First-principles data

Crystal	Symmetry	System	Method	Result
ordered Nb3Al0.5Ga0.5	Amm2, orthorhombic	-	LDA	electronic DOS in a window of about ±0.2 eV centered on the Fermi energy 0.615 states/eV per atom
Br1 I1 Lu1	P21/m, monoclinic	-	HSE06+D3(BJ)	electronic DOS in a window of about ±0.2 eV centered on the Fermi energy 0.421 states/eV per atom
Cu1 Pt5 Zn4	P4/mmm, tetragonal	-	MS0	electronic DOS in a window of about ±0.2 eV centered on the Fermi energy 0.274 states/eV per atom
Co1 Nb1 Se2	P-4m2, tetragonal	+3.6% biaxial strain in (001), no Poisson relaxation	r2SCAN+rVV10	electronic DOS in a window of about ±0.2 eV centered on the Fermi energy 0.548 states/eV per atom; Fermi velocity averaged over the Fermi surface 2.374 10⁵ m/s; spin polarization around the Fermi energy 0.19 %; maximum local spin moment 1.501 μB; mL (most magnetic element) 0.053 μB; E_strained − E_unstrained 24.39 meV/atom
Al4 Ni1 Ru3	Cmmm, orthorhombic	under uniaxial strain of +1.6% in the [001] direction, other dimensions fixed	BLYP	electronic DOS in a window of about ±0.2 eV centered on the Fermi energy 0.494 states/eV per atom
Co2 Ni3 Pt2	R-3m, rhombohedral	-	r²SCAN	electronic DOS in a window of about ±0.2 eV centered on the Fermi energy 1.051 states/eV per atom; spin polarization around the Fermi energy -71.47 %; maximum local spin moment 2.062 μB
Nb4Mn3Fe	Pmmm	-	GGA-PBEsol	electronic DOS in a window of about ±0.2 eV centered on the Fermi energy 0.636 states/eV per atom; spin polarization around the Fermi energy 43.16 %; maximum local spin moment 0.826 μB
Cr1 N1 Ti1	P4/nmm, tetragonal	-	PBEsol+SOC	electronic DOS in a window of about ±0.2 eV centered on the Fermi energy 0.593 states/eV per atom
AgIn8	I4/mmm	at 6 GPa	BLYP	electronic DOS in a window of about ±0.2 eV centered on the Fermi energy 0.409 states/eV per atom
Nb1 Sb1 Ti1	I4mm, tetragonal	-	MS0	electronic DOS in a window of about ±0.2 eV centered on the Fermi energy 0.568 states/eV per atom; Fermi velocity averaged over the Fermi surface 3.740 10⁵ m/s
Sb1 Sc4 Te4	C2/m, monoclinic	-1% strain applied along the [001] axis	HISS	electronic DOS in a window of about ±0.2 eV centered on the Fermi energy 0.246 states/eV per atom; E_strained − E_unstrained 0.564 meV/atom; applied uniaxial stress (σ > 0 for tension) -0.671 GPa
Ba1 Cu2 Ni1	R3m, rhombohedral	ε_biax = +2% in the (0001) plane	M11-L	electronic DOS in a window of about ±0.2 eV centered on the Fermi energy 0.672 states/eV per atom; Fermi velocity averaged over the Fermi surface 3.898 10⁵ m/s